{"formula": "reaction [Mn(C3H4N2)(H2O)5]²⁺ ⇌ [Mn(C3H4N2)(OH)(H2O)4]⁺ + H⁺ in aqueous solution", "case": "ligand, in any protonation state: imidazole", "xc": "ωB97M-V/SMD//B3LYP-D4 with no outer waters and a literature proton hydration energy", "remark": "this method missed its lab check; the method's mean absolute error on like measurements is 4.1 log units", "negative base-10 logarithm of the acid dissociation constant at 25 °C": 10.6, "standard reaction free energy ΔG° at 25 °C [kJ/mol]": 60.6}
{"formula": "OH-covered Cu2O(100) (5.6 bridging OH per nm²), a model for native Cu oxide", "case": "reaction O-H* + Ru(tmm)(CO)3 → O-Ru(CO)3(tmm·H)* (Ru(tmm)(CO)3 = tricarbonyl(trimethylenemethane)ruthenium) at a full inhibitor layer of 3-hexyne (bound by hexyne + H* → C6H11*; 2.8 per nm²), 10 Pa gas pressure, 1.43 nm² cell", "xc": "transition-state theory on optB88-vdW//r2SCAN+rVV10", "remark": "not checked against measurements; with estimated vibrations", "log10(k/s⁻¹) from the adsorbed state at 250 °C": -15.9}
{"formula": "removal of one neutral PF3 fragment from the free RuH(PF3)2⁻ ion to leave RuH(PF3)⁻", "xc": "ωB97M-V//ωB97X-D3(BJ)", "remark": "not checked against measurements; far from the other functionals", "dissociation energy (T = 0 K) [eV]": 2.33}
{"formula": "gas-phase reaction InMe2(NHEt) → InMe2 + NHEt", "xc": "a collision-limit estimate on PBE0-D3(BJ)", "remark": "not checked against measurements", "log10 of an upper bound on the high-pressure rate constant in s⁻¹ at 200 °C": -11.3, "log10 of an upper bound on the high-pressure rate constant in s⁻¹ at 300 °C": -5.9, "log10 of an upper bound on the high-pressure rate constant in s⁻¹ at 400 °C": -2.2}
{"formula": "rock-salt MgO", "case": "Os dopant on a Mg site (OsMg), ground-state structure at each charge state q", "xc": "r2SCAN meta-GGA", "remark": "not checked against measurements", "V_rel (q = +2, EF = VBM) [Å^3]": 5.6, "Ω_rel for q = +2 with EF at the conduction-band minimum [Å^3]": 25.2}
{"formula": "Ru(0001) surface covered by disordered RuO2 with 3.8 OH/nm² (Ru native-oxide model)", "case": "reaction Ru(tmm)(CO)3 → Ru(tmm)(CO)2* + CO* (and then CO leaves to the gas; Ru(tmm)(CO)3 = tricarbonyl(trimethylenemethane)ruthenium), 10 Pa gas pressure, 1.57 nm² cell", "xc": "transition-state theory on rev-vdW-DF2//r2SCAN+rVV10", "remark": "this method missed its lab check on sticking probabilities; includes a change of the surface's moments; its electronic state is in doubt; one patch of a glass that a learned potential made; the adsorbed molecule has a nearly broken bond", "log10(k/s⁻¹) from the adsorbed state at 250 °C": 3.5}
{"formula": "Ta(NH)I*-to-Ta(HI)N* step on an ε-TaN(10-11) slab terminated by N atoms", "xc": "optB88-vdW//rev-vdW-DF2", "remark": "this method puts whole depositions too far uphill", "ΔE_rxn (species adsorbed separately) [eV]": 2.09}
{"formula": "5-layer stack of BN in Ab Bc Ca Ac Ca stacking", "case": "stacking written from the bottom layer up, anion sites capitalized", "xc": "r2SCAN+rVV10", "remark": "not checked against measurements", "average electrostatic potential at the atoms of layer 2 relative to those of layer 1 (layers numbered from the bottom) [mV]": 143.1, "2D electron density gained by layer 2 from layer 1 beneath it [×10¹² cm⁻²]": -3.27, "average electrostatic potential at the atoms of layer 3 relative to those of layer 2 (layers numbered from the bottom) [mV]": 125.2, "2D electron density gained by layer 3 from layer 2 beneath it [×10¹² cm⁻²]": -3.23, "average electrostatic potential at the atoms of layer 4 relative to those of layer 3 (layers numbered from the bottom) [mV]": 1.8, "2D electron density gained by layer 4 from layer 3 beneath it [×10¹² cm⁻²]": 0.01}